First-principles data

HISS gives V_Al near the Al$_{0.5}$Ga$_{0.5}$N/GaN(0001) interface, with the Al$_{0.5}$Ga$_{0.5}$N pseudomorphic (4.1 Å into Al$_{0.5}$Ga$_{0.5}$N from interface 1, Ga-face (0001) GaN against Al$_{0.5}$Ga$_{0.5}$N, site bonded to 4 N) (remark: one site in one model; the same calculation in HSE06 missed its lab check) a transition level above valence band of GaN (0/-1) of 1.69 eV, a transition level above valence band of GaN (-1/-2) of 2.24 eV and a transition level above valence band of GaN (-2/-3) of 2.58 eV. r2SCAN-D4/SMD//B3LYP-D4 gives HF-induced Si–O bond scission in Si(CH$_3$)F$_2$–OSiH$_3$ (low-k OSG cluster model) in water (3 extra explicit H2O, [etchant] = 1 M, associative pathway) (remark: this method missed its lab check) a Gibbs energy barrier at 25 °C (largest rise from the reactants or any minimum reached first) of 48.7 kJ/mol and a log10 of the Eyring rate per bond in s⁻¹ (25 °C, 1 mol/L of etchant) of 4.3. PW6B95-D3(BJ)//ωB97X-D3(BJ) gives the gas-phase protolysis GaF3 + HBr → GaBrF2 + HF a reaction enthalpy at 298 K of -46.7 kJ/mol. r2SCAN+rVV10//rev-vdW-DF2 predicts that the reaction CH3CH2OH* → CH3CH2O* + H* on Ru(0001) precovered with 1.3 dmbd per nm² (1.59 nm² cell, dmbd: 2,3-dimethylbutadiene) (remark: not checked against measurements) has a reaction energy (each species adsorbed separately) of -0.73 eV.